1. Mo-Pt-Rh compound Mo$_{6}$PtRh (Pm$\bar{3}$, #200): hybrid DFT (HSE06) volume per atom 15.1 Å^3/atom